ωB97M-V/C-PCM//B3LYP-D4 run on the aqueous cleavage of the Si-O bond of Si(OH)2F-OSiH3 (a cluster model of SiO2) by water, 6 further explicit waters, in pure water, associative path (remark: this method missed its lab check; in ωB97M-V/SMD it lies below a neighboring minimum, so is no barrier from that side) finished: Gibbs energy of the second transition state relative to the separated reactants (H transfer, 25 °C) = 44.7 kJ/mol, Gibbs energy of the third transition state relative to the separated reactants (H transfer, 25 °C) = 49.1 kJ/mol, Gibbs energy of the fourth transition state relative to the separated reactants (Si-O breaks, 25 °C) = 48.0 kJ/mol
PBE0-D3(BJ)/SMD//B3LYP-D4 run on Si–H bond scission by F⁻(aq) in the silicon model cluster Si(SiH3)3–H, no additional explicit waters, 1 M etchant, associative pathway (remark: this method missed its lab check; no saddle was found, so a constrained structure stands in for it; in ωB97M-V/SMD it lies below a neighboring minimum, so is no barrier from that side; with so few waters the separated reactants lie too high, so the etchant seems too reactive) finished: Gibbs energy of the second transition state relative to the separated reactants (Si-H breaks, 25 °C) = 76.9 kJ/mol
ωB97M-V/SMD//B3LYP-D4 run on aqueous cleavage of the Si-O bond of Si(OH)2-O in the ring Si(OH)2O(SiH2O)3 (a cluster model of SiO2) by two HF, 3 more waters included explicitly, 1 mol dm⁻³ etchant with its components already associated, proceeds associatively (remark: this method missed its lab check; in ωB97M-V/SMD it lies below a neighboring minimum, so is no barrier from that side) finished: Gibbs energy of the second transition state relative to the separated reactants (H transfer, 25 °C) = 27.4 kJ/mol
LC-ωPBE-D3(BJ)/SMD//B3LYP-D4 run on the aqueous oxidation of the Si-Si bond of Si(OH)3-SiH2PH2 (a cluster model of phosphorus-doped silicon) by H2O2, 3 further explicit waters, etchant at 1 mol/L, multistep oxidation (remark: this method missed its lab check; in ωB97M-V/SMD it lies below a neighboring minimum, so is no barrier from that side) finished: Gibbs energy of the second transition state relative to the separated reactants (H transfer, 25 °C) = 65.6 kJ/mol
r²SCAN-D4/SMD//B3LYP-D4 run on the aqueous cleavage of the Ga-O bond of Ga(OH)2(H2O)-OGa(OH)2(H2O) (a cluster model of Ga2O3) by oxalic acid, 3 further explicit waters, etchant at 1 mol/L, a path on which the metal first binds the new group (remark: this method missed its lab check; no saddle was found, so a constrained structure stands in for it; includes the metal's uptake of water; the metal may hold too few waters; forms with a further bridge, which can be much lower, were left out) finished: Gibbs energy of the second transition state relative to the separated reactants (Ga-O forms, 25 °C) = -43.8 kJ/mol
ωB97M-V/SMD//B3LYP-D4 run on wet-etch reaction in which aqueous HF2⁻ breaks the Ge-Ge bond of germanium modeled as a Ge(GeH3)(OH)2-GeH3 cluster, no additional explicit waters, 1 M etchant, associative pathway (remark: this method missed its lab check; the vibrations don't confirm a saddle; with so few waters the separated reactants lie too high, so the etchant seems too reactive) finished: Gibbs energy of the second transition state relative to the separated reactants (Ge-Ge breaks, 25 °C) = 96.2 kJ/mol
PBE0-D3(BJ)/SMD//B3LYP-D4 run on cleavage of the Si–C bond in SiF3-CH3, a molecular model of low-k organosilicate glass, by the F⁻ ion in water, 6 extra explicit H2O, [etchant] = 1 M, associative pathway (remark: this method missed its lab check; in ωB97M-V/SMD it lies below a neighboring minimum, so is no barrier from that side; the vibrations don't confirm a saddle) finished: Gibbs energy of the second transition state relative to the separated reactants (Si-O forms, 25 °C) = 19.7 kJ/mol
LC-ωPBE-D3(BJ)/SMD//B3LYP-D4 run on breaking of the Si–O bond of Si(OH)2–O by HF accompanied by HCl in aqueous solution, in the Si(OH)2O(SiH2O) ring representing strained SiO2, 3 more waters included explicitly, 1 mol dm⁻³ etchant with its components already associated, proceeds associatively (remark: this method missed its lab check; no saddle was found, so a constrained structure stands in for it; in ωB97M-V/SMD it lies below a neighboring minimum, so is no barrier from that side) finished: Gibbs energy of the second transition state relative to the separated reactants (Si-O breaks and H transfer, 25 °C) = -22.7 kJ/mol
ωB97M-V/SMD//B3LYP-D4 run on rupture of the Si–N linkage of Si(NH2)2(OH)-N(SiH3)2, a molecular model of silicon nitride, by HF together with HCl in aqueous medium, 3 more waters included explicitly, 1 mol dm⁻³ etchant with its components already associated, proceeds associatively (remark: this method missed its lab check; in ωB97M-V/SMD it lies below a neighboring minimum, so is no barrier from that side) finished: Gibbs energy of the second transition state relative to the separated reactants (H transfer, 25 °C) = -45.1 kJ/mol, Gibbs energy of the fourth transition state relative to the separated reactants (H transfer, 25 °C) = -79.0 kJ/mol
LC-ωPBE-D3(BJ)/SMD//B3LYP-D4 run on the aqueous cleavage of the Sn-N bond of Sn(OH)3-NHSn(OH)3 (a cluster model of the oxidised surface of a nitride of Sn) by HF2⁻, 3 further explicit waters, etchant at 1 mol/L, a path on which the metal first binds the new group (remark: this method missed its lab check; includes the metal's uptake of water; the metal may hold too few waters; forms with a further bridge, which can be much lower, were left out) finished: Gibbs energy of the second transition state relative to the separated reactants (Sn-F forms and H transfer, 25 °C) = -94.2 kJ/mol, Gibbs energy of the second intermediate relative to the separated reactants (with the bond whole and a new group other than water on the metal, 25 °C) = -149.2 kJ/mol, Gibbs energy of the third transition state relative to the separated reactants (Sn-N breaks, 25 °C) = -73.6 kJ/mol
ωB97M-V/C-PCM//B3LYP-D4 run on aqueous-phase Ge–Ge cleavage reaction of GeH2(GeH3)-GeH3 (a cluster model for Ge) with F⁻, 1 M etchant, +6 explicit H2O, direct reaction, no adduct formed (remark: this method missed its lab check; no saddle was found, so a constrained structure stands in for it) finished: Gibbs energy of the second transition state relative to the separated reactants (Ge-O forms, 25 °C) = 143.7 kJ/mol
ωB97M-V/SMD//B3LYP-D4 run on F⁻-induced V–O bond scission in the V2O5 model cluster VO(OH)2-OVO(OH)2 in water, extra explicit waters: 3, etchant: 1 M, path: new group binds to the metal first (remark: this method missed its lab check; the vibrations don't confirm a saddle; includes the metal's uptake of water; the metal may hold too few waters; forms with a further bridge, which can be much lower, were left out) finished: Gibbs energy of the second transition state relative to the separated reactants (V-O breaks, 25 °C) = 19.8 kJ/mol
PBE0-D3(BJ)/SMD//B3LYP-D4 run on H3PO4-promoted Si–O hydrolysis in water of Si(CH3)F2-OSiH3 (a cluster model of low-k organosilicate glass), 3 extra explicit H2O, [etchant] = 1 M, associative pathway (remark: this method missed its lab check; in ωB97M-V/SMD it lies below a neighboring minimum, so is no barrier from that side) finished: Gibbs energy of the second transition state relative to the separated reactants (H transfer, 25 °C) = 54.6 kJ/mol
ωB97M-V/SMD//B3LYP-D4 run on aqueous-phase oxidation of Zn(OH)(H2O)2-SH (a model cluster for ZnS) with Br2 at the Zn-S bond, stepwise oxidative pathway, 1 M etchant, 3 added explicit waters (remark: this method missed its lab check; in ωB97M-V/SMD it lies below a neighboring minimum, so is no barrier from that side; includes the metal's uptake of water; the metal may hold too few waters) finished: Gibbs energy of the second transition state relative to the separated reactants (Br-Br breaks and 2 H transfers, 25 °C) = -20.8 kJ/mol
LC-ωPBE-D3(BJ)/SMD//B3LYP-D4 run on wet-etch step in which H3PO4 in water breaks the Y-O bond of the Y2O3 cluster model Y(OH)2(H2O)-OY(OH)2(H2O), extra explicit waters: 3, etchant: 1 M, path: new group binds to the metal first (remark: this method missed its lab check; in ωB97M-V/SMD it lies below a neighboring minimum, so is no barrier from that side; includes the metal's uptake of water; the metal may hold too few waters; forms with a further bridge, which can be much lower, were left out) finished: Gibbs energy of the second transition state relative to the separated reactants (Y-O forms and H transfer, 25 °C) = -142.2 kJ/mol, Gibbs energy of the third transition state relative to the separated reactants (Y-O breaks, 25 °C) = -140.8 kJ/mol
r²SCAN-D4/SMD//B3LYP-D4 run on the aqueous cleavage of the Ge-N bond of GeF3-NH2 (a cluster model of the oxidised surface of a nitride of Ge) by HCl, 3 further explicit waters, etchant at 1 mol/L, its parts already together, associative path (remark: this method missed its lab check; in ωB97M-V/SMD it lies below a neighboring minimum, so is no barrier from that side) finished: Gibbs energy of the second transition state relative to the separated reactants (H transfer, 25 °C) = -34.0 kJ/mol